- formation of SiOC(CF3)(CHC(CF3)(O))* and CH3* from Si(CH3)(OC(CF3)(CHC(CF3)(O)))* on the (0001) surface of ruthenium: rev-vdW-DF2 (remark: not checked against measurements) energy of reaction with all species adsorbed separately 0.28 eV
- (101)-oriented alpha-cristobalite SiO2 with a silanol number of 4.9 OH/nm2 (all single silanols), reaction O-SiH2I* + NH2 → O-SiHI* + NH3 (hydrogen abstraction by a radical; following O-H* + SiH2I2 → O-SiH2I* + HI; the grafted Si is bonded to one O of the surface), A_cell = 1.63 nm²: r2SCAN+rVV10 (remark: not checked against measurements) reaction energy with reactants and products at infinite separation -0.89 eV, reaction energy from isolated reactants to adsorbed products (before desorption) -1.56 eV, desorption energy of the gas-phase product 0.66 eV
- elementary step MoO2I2* + * → MoO2I* + I* on Mo(321): optB88-vdW//rev-vdW-DF2 (remark: this method puts whole depositions too far uphill) energy of reaction with all species adsorbed separately -0.20 eV
- elementary step BHCl2* + * → BHCl* + Cl* on W(110): r2SCAN+rVV10//rev-vdW-DF2 (remark: not checked against measurements) energy of reaction with all species adsorbed separately -1.04 eV
- unpassivated β-Si3N4 (0001) surface, etch step CCl4(g) → CCl3 (near the surface, with no covalent bond to it) + Cl (on 1 Si), where the CCl3 is held as a cation (CCl4 breaking its C-Cl bond), A_cell = 1.50 nm²: HSE06-D3(BJ)//r2SCAN+rVV10 (remark: not checked against measurements; its electronic state is in doubt; the surface is metastable, as it has a lower form) reaction energy from separated reactants to product -0.78 eV
- surface reaction Mo(NH2)I3(ads) → Mo(NH)I3(ads) + H(ads) on the Mo/N-terminated (001) plane of β-Mo2N: RPBE//rev-vdW-DF2 (remark: this method puts whole depositions too far uphill; the program warned about an electronic state; close to its periodic image, so may depend on the cell's size) energy of reaction with all species adsorbed separately 0.01 eV
- the reaction SiHN(CH3)2* → SiN(CH3)2* + H* on Si-terminated PtSi(011) (axes b < a < c): rev-vdW-DF2 (remark: not checked against measurements) energy of reaction with all species adsorbed separately -0.17 eV
- otherwise H-terminated Si(001)-2×1 with −3.0% in-plane strain, reaction Cl* + H* → HCl(g) (recombinative desorption) at the two atoms of one dimer (Si-Cl and Si-H), in-plane supercell area 2.22 nm²: HSE06-D3(BJ)//r2SCAN+rVV10 (remark: not checked against measurements) ΔE_rxn (separated products) 3.02 eV, surface reaction energy excluding product desorption 2.68 eV, desorption energy of the gaseous product 0.34 eV
- non-crystalline HfO2 with 6.7 surface OH groups per square nanometer, reaction O-H* + Hf(NMe2)4 → O-Hf(NMe2)3* + HNMe2 (Hf(NMe2)4 = tetrakis(dimethylamido)hafnium) at a full inhibitor layer of butanethiol (bound by BuSH + OH* → C4H9S* + H2O; 3.3 per nm²), less one molecule per cell,, in-plane cell area 1.19 nm²: HSE06-D3(BJ)//r2SCAN+rVV10 (remark: not checked against measurements; one patch of a glass that a learned potential made; the separated products may be too high) reaction energy between isolated reactants and isolated products -1.66 eV
- the reaction Rh(Me-amd)* → Rh* + Me-amd* on Rh(111), Me-amd: N,N'-dimethylacetamidinate: r2SCAN+rVV10//rev-vdW-DF2 (remark: this method puts whole depositions too far uphill; the slab's lower magnetic state isn't used) energy of reaction with all species adsorbed separately 0.08 eV